Simulation summary

Compound, Space group, System, Functional, Remark, Result
"(110)-oriented Si slab with one Si-H bond per top atom, to which 2.4 HCl per nm² is then added", -, "recoil ejection of Cl from the surface, primary knock-on atom Cl, 1.01 Å deeper than the outermost atom, 1 Cl–Si bond to the slab, directed along the normal toward vacuum, 1.25 nm² cell, 0 K", r²SCAN molecular dynamics, "this method missed its lab check on differences between elements' cohesive energies; from the kinematics of one elastic head-on hit from behind, so not a sputtering threshold", minimum incident He ion energy to reach the recoil threshold 24.9 eV; minimum incident Ne ion energy to reach the recoil threshold 9.81 eV; minimum incident Ar ion energy to reach the recoil threshold 9.11 eV; minimum incident Kr ion energy to reach the recoil threshold 10.9 eV; minimum incident Xe ion energy to reach the recoil threshold 13.5 eV; threshold electron energy for knock-on ejection 130 keV
monoclinic zirconium(IV) oxide, P2_1/c, "Ti-for-Zr substitution adjacent to an O vacancy (TiZr–VO), lowest formation energy configuration for each q", DD-r²SCAN, the supercell may bias an open shell's anisotropy; not checked against measurements, "P_min (q = 0), lowest principal value of the elastic dipole tensor Pij (P > 0 for expansion) -8.4 eV; intermediate eigenvalue of the elastic dipole tensor in charge state 0 (positive for lattice expansion) -4.8 eV; largest eigenvalue of the defect force-dipole tensor at charge 0 (positive when the defect expands the lattice) -3.1 eV"
"SiHI2/NiSi(111) (Ni/Si termination, acac precoverage 1.9 × 10¹⁴ cm⁻²)", -, "1.54 nm² cell, acac: acetylacetonate", RPBE//rev-vdW-DF2, the same calculation in rev-vdW-DF2 missed its lab check on clean surfaces, formation energy w.r.t. HI(g) + SiH4(g) + H2(g) -1.19 eV
"2H-MoSe2:Sb (P63/mmc, [Sb] = 6.7×10²⁰ cm⁻³, 2.08% of Se sites)", -, "layered bulk, neutral dopants in a periodic supercell, undoped r2SCAN+rVV10 lattice parameters, without SOC", HSE06 on r²SCAN+rVV10 geometries, not checked against measurements; the sampled k-points may miss some valleys, εv − εF for the undoped host with a jellium background at matched hole concentration 0.320 eV
MgO, Fm-3m, "Na on Mg's site next to a vacancy of Mg, charge -1, spin 1, about C2v symmetry, nucleus: Mg with 6 O at 2.04 to 2.15 Å, 2.15 Å from the atom with the most spin, mean of 4 alike", r²SCAN on HSE06 geometries, -, ²⁵Mg quadrupolar coupling constant CQ 3.53 MHz; spin density integrated over the atom's Voronoi cell -0.006 electrons
non-crystalline In-Ga oxide of metal composition In:Ga = 1:1, -, "O atom (bonded to 3 In and 1 Ga; to 2 In and 2 Ga without the defect; 4.00 Å from the defect) at an O vacancy with one H 3.2 Å away (charge -1; as H on metal; the missing O was bonded to 1 In and 2 Ga; the metals nearest to the vacant site are In at 1.7 Å, Ga at 1.7 Å, Ga at 2.2 Å, Ga at 2.6 Å and Ga at 3.5 Å)", LAK on r²SCAN geometries, "such values missed their lab check; a learned potential made the glass; metals trap two of the electrons, and in HSE06 such forms are almost never as stable as charge +1; includes a lasting rearrangement of the glass", ¹⁷O C_Q 1.89 MHz
clean (-111) surface of monoclinic HfO2, -, "ordered monolayer of the thiol C6HF5S (R-SH → RS* + H*, R = pentafluorophenyl, H* on a surface anion)", optB88-vdW on rev-vdW-DF2 geometries, "not checked against measurements; a small difference, which magnifies errors; at one density or more, protons moved, so the layer isn't quite the equation's product", "reaction energy ΔEr per molecule inserted into the monolayer (from 2.29 to 3.44 molecules/nm², negative if downhill) -1.1 eV"
wurtzite AlN, P63mc, "Hf on Al's site, charge 0, spin 1/2, about Cs symmetry, nucleus: Al with 4 N at 1.90 to 1.92 Å, 2.98 Å from the atom with the most spin, mean of 2 alike", PBEsol on HSE06 geometries, -, aluminum-27 nuclear quadrupole coupling eQV_zz/h -1.78 MHz; spin density integrated over the atom's Voronoi cell 0.104 electrons